Relaxed structures from a DFT study of these cases:
- bis(acetylacetonato)dioxomolybdenum adsorbed on Cu2O(100) with 5.6 bridging OH per nm² (a model of copper's native oxide)
- the reaction O-H* + MoO2(acac)2 → O-MoO2(acac)* + Hacac (MoO2(acac)2 = bis(acetylacetonato)dioxomolybdenum) on Cu2O(100) with 5.6 bridging OH per nm² (a model of copper's native oxide)
- the reaction O-H* + MoO2(acac)2 → O-MoO(OH)(acac)2* (MoO2(acac)2 = bis(acetylacetonato)dioxomolybdenum) on Cu2O(100) with 5.6 bridging OH per nm² (a model of copper's native oxide)

They can include metastable forms and reference structures, such as a clean host or a free molecule. Learned potentials proposed many of the starting structures, and made any amorphous part.

A slab (C5Cu64H22MoO44), relaxed in r2SCAN+rVV10 with the first 56 atoms held:
136
Lattice="11.9648 0 0 0 11.9648 0 0 0 32.5" pbc="T T F"
H 2.984 0.804 6.008
H 8.967 0.816 6.012
H 5.975 3.802 6.002
H 11.955 3.81 6.005
H 2.991 6.791 6.003
H 8.97 6.787 6
H -0.001 9.783 6.015
H 5.982 9.79 6.003
O 5.976 2.989 6.521
O 11.957 2.994 6.521
O 2.989 5.976 6.522
O 8.971 5.975 6.521
O 5.98 8.975 6.521
O 11.962 8.967 6.53
O 2.984 11.954 6.526
O 8.966 11.963 6.525
Cu 1.565 0.014 7.71
Cu 4.402 0.014 7.711
Cu 7.549 0.019 7.712
Cu 10.384 0.017 7.71
Cu 1.411 3.013 7.706
Cu 4.558 3.011 7.706
Cu 7.394 3.013 7.707
Cu 10.54 3.014 7.707
Cu 1.57 6.001 7.706
Cu 4.406 5.999 7.708
Cu 7.552 5.999 7.706
Cu 10.388 6.001 7.708
Cu 1.416 8.988 7.714
Cu 4.563 8.997 7.706
Cu 7.397 8.995 7.708
Cu 10.542 8.988 7.713
O 5.975 0.001 8.656
O 2.984 2.988 8.651
O 8.967 2.99 8.653
O 5.98 5.982 8.652
O 11.962 5.983 8.652
O 2.992 8.972 8.655
O 8.968 8.971 8.656
O 11.957 11.963 8.655
Cu 2.983 1.487 9.714
Cu 5.978 1.505 9.71
Cu 8.969 1.488 9.714
Cu 11.958 1.503 9.708
Cu 2.985 4.491 9.708
Cu 5.98 4.481 9.716
Cu 8.97 4.493 9.71
Cu 11.96 4.482 9.714
Cu 2.989 7.469 9.715
Cu 5.978 7.486 9.708
Cu 8.969 7.469 9.718
Cu 11.961 7.485 9.71
Cu 2.986 10.476 9.71
Cu 5.977 10.464 9.717
Cu 8.969 10.476 9.71
Cu 11.958 10.46 9.715
O 5.996 2.991 10.788
O 11.916 2.988 10.785
O 3 5.978 10.788
O 8.942 5.978 10.796
O 0.011 8.97 10.796
O 5.982 8.971 10.792
O 3.011 11.962 10.786
O 8.975 11.962 10.791
Cu 1.455 2.984 11.842
Cu 4.495 2.99 11.842
Cu 10.456 5.982 11.842
Cu 7.47 3.005 11.883
Cu 10.428 2.993 11.871
Cu 1.507 5.978 11.86
Cu 4.454 5.986 11.912
Cu 7.461 5.987 11.89
Cu 1.51 8.967 11.87
Cu 4.505 8.965 11.884
Cu 7.472 8.953 11.871
Cu 10.482 8.953 11.872
Cu 10.47 11.941 11.862
Cu 1.521 11.952 11.858
Cu 4.503 11.958 11.86
Cu 7.493 11.954 11.876
O 2.979 3.018 12.872
O 11.962 5.965 12.898
O 3.01 8.946 12.949
O 8.975 8.948 12.93
O 0.019 11.926 12.908
O 5.993 11.949 12.937
O 8.949 3.007 12.968
O 5.962 6.007 12.961
Cu 3.003 1.457 13.83
Cu 11.868 4.36 13.813
Cu 2.925 4.631 13.764
Cu 2.889 7.336 13.846
Cu 3.038 10.557 13.838
Cu 8.983 1.41 13.878
Cu 11.937 1.518 13.871
Cu 6.01 1.569 13.867
Cu 5.98 4.426 13.888
Cu 9.095 4.577 13.917
Cu 9.109 7.399 13.908
Cu 0.014 7.547 13.854
Cu 5.994 7.571 13.915
Cu 0.096 10.385 13.894
Cu 6.01 10.379 13.891
Cu 8.993 10.523 13.87
O 3.046 0.035 15.006
O 11.764 2.944 15.002
O 5.974 2.99 15.047
O 2.806 5.944 15.073
O 9.198 5.994 15.095
O 0.046 8.964 15.05
O 6 8.983 15.114
O 8.974 11.943 15.053
H 3.892 0.074 15.471
H 10.066 5.992 15.532
H 6.788 3 15.565
H 0.839 8.861 15.598
H 6.843 8.977 15.586
H 9.797 11.949 15.558
H 0.516 3.029 15.655
O 0.096 6.058 16.141
Mo 1.716 5.693 16.554
H 4.205 9.67 16.583
O 1.791 3.992 16.718
O 2.26 7.812 16.79
H 2.617 10.38 16.846
C 3.406 9.798 17.326
C 2.909 8.442 17.682
H 3.798 10.336 18.187
O 2.034 5.856 18.552
C 3.159 7.896 18.955
C 2.662 6.667 19.339
H 3.698 8.489 19.678
H 3.375 5.228 20.72
C 2.811 6.163 20.736
H 1.825 5.931 21.141
H 3.312 6.883 21.379

A slab (Cu64H16O40), relaxed in r2SCAN+rVV10 with the first 56 atoms held:
120
Lattice="11.9648 0 0 0 11.9648 0 0 0 32.5" pbc="T T F"
H 2.984 0.804 6.008
H 8.967 0.816 6.012
H 5.975 3.802 6.002
H 11.955 3.81 6.005
H 2.991 6.791 6.003
H 8.97 6.787 6
H -0.001 9.783 6.015
H 5.982 9.79 6.003
O 5.976 2.989 6.521
O 11.957 2.994 6.521
O 2.989 5.976 6.522
O 8.971 5.975 6.521
O 5.98 8.975 6.521
O 11.962 8.967 6.53
O 2.984 11.954 6.526
O 8.966 11.963 6.525
Cu 1.565 0.014 7.71
Cu 4.402 0.014 7.711
Cu 7.549 0.019 7.712
Cu 10.384 0.017 7.71
Cu 1.411 3.013 7.706
Cu 4.558 3.011 7.706
Cu 7.394 3.013 7.707
Cu 10.54 3.014 7.707
Cu 1.57 6.001 7.706
Cu 4.406 5.999 7.708
Cu 7.552 5.999 7.706
Cu 10.388 6.001 7.708
Cu 1.416 8.988 7.714
Cu 4.563 8.997 7.706
Cu 7.397 8.995 7.708
Cu 10.542 8.988 7.713
O 5.975 0.001 8.656
O 2.984 2.988 8.651
O 8.967 2.99 8.653
O 5.98 5.982 8.652
O 11.962 5.983 8.652
O 2.992 8.972 8.655
O 8.968 8.971 8.656
O 11.957 11.963 8.655
Cu 2.983 1.487 9.714
Cu 5.978 1.505 9.71
Cu 8.969 1.488 9.714
Cu 11.958 1.503 9.708
Cu 2.985 4.491 9.708
Cu 5.98 4.481 9.716
Cu 8.97 4.493 9.71
Cu 11.96 4.482 9.714
Cu 2.989 7.469 9.715
Cu 5.978 7.486 9.708
Cu 8.969 7.469 9.718
Cu 11.961 7.485 9.71
Cu 2.986 10.476 9.71
Cu 5.977 10.464 9.718
Cu 8.969 10.476 9.71
Cu 11.958 10.46 9.715
O 0.005 2.99 10.787
O 5.98 2.99 10.79
O 2.974 5.978 10.791
O 8.966 5.978 10.792
O 5.989 8.97 10.79
O 11.95 8.97 10.793
O 2.993 11.962 10.792
O 8.967 11.962 10.788
Cu 1.498 2.985 11.859
Cu 4.493 2.989 11.871
Cu 7.474 2.985 11.862
Cu 10.481 2.983 11.862
Cu 1.479 5.978 11.863
Cu 4.465 5.971 11.864
Cu 7.472 5.971 11.865
Cu 10.451 5.978 11.875
Cu 1.483 8.98 11.859
Cu 4.494 8.968 11.86
Cu 7.473 8.963 11.875
Cu 10.463 8.968 11.874
Cu 1.503 11.962 11.867
Cu 4.489 11.962 11.86
Cu 7.484 11.953 11.872
Cu 10.46 11.959 11.859
O 2.993 2.989 12.931
O 8.98 2.981 12.917
O 5.967 5.962 12.92
O 11.95 5.978 12.94
O 2.988 8.985 12.916
O 8.968 8.964 12.943
O 5.985 11.951 12.932
O 11.962 11.96 12.919
Cu 3.008 1.411 13.869
Cu 8.987 1.417 13.874
Cu 0.022 1.569 13.865
Cu 5.985 1.558 13.879
Cu 0.038 4.404 13.885
Cu 5.966 4.394 13.876
Cu 8.951 4.545 13.873
Cu 2.986 4.569 13.87
Cu 2.972 7.413 13.865
Cu 8.933 7.389 13.884
Cu 5.992 7.533 13.866
Cu 0.024 7.552 13.885
Cu 0.004 10.387 13.864
Cu 5.978 10.383 13.885
Cu 3.028 10.549 13.878
Cu 8.973 10.539 13.885
O 6.046 8.953 15.046
O 2.998 0 15.069
O 8.935 0.003 15.056
O 0.031 2.979 15.064
O 5.918 2.974 15.058
O 2.99 5.995 15.051
O 8.874 5.96 15.053
O 0.009 8.977 15.064
H 2.162 5.987 15.547
H 3.823 0.03 15.57
H 0.861 2.948 15.557
H 6.708 2.984 15.612
H 9.655 5.967 15.62
H 5.268 8.922 15.615
H 0.835 9.01 15.561
H 9.729 11.962 15.605
